DFT results

Task: estimate the DFT-r2SCAN result for GePb2SeTe2 (Imm2).
Answer: volume 31.1 Å³/atom

Q: What does DFT-PBEsol give for CsOsF6 (R-3m) (+2.4% shear strain between [1-100] and [11-20]) (remark: without LO-TO splitting)?
A: The highest zone-center phonon frequency is 664 cm-1.

Q: What does DFT-PBEsol give for LiNaNb2O6 (Pmm2)?
A: The calculated smallest direct gap is 1.919 eV.

Task: estimate the r2SCAN+SOC result for AgAsCl6Li (C2).
Answer: formation energy -0.95 eV/atom

Q: What does PET-MAD-S 1.6 (machine-learned potential) give for Al2AsIn2N3 (Pm)?
A: The formation energy is -0.36 eV/atom.

Q: What does bond-order (force field) give for Cd2Zn3Te5 (I-4m2) (remark: without LO-TO splitting)?
A: The highest zone-center phonon frequency is 237 cm-1.

Q: What does DFT-PBEsol give for BiCu2GaO6 (R3)?
A: The shear modulus (Hill average) is 42.13 GPa, the Young's modulus (Hill average) is 115.2 GPa, the elastic constant C11 is 242.1 GPa, the elastic constant C12 is 153.9 GPa, the elastic constant C13 is 100.2 GPa and the elastic constant C33 is 162.7 GPa.

Task: estimate the DFT-HSE06 result for Ga2SSe2 (Cm).
Answer: calculated smallest direct gap 1.738 eV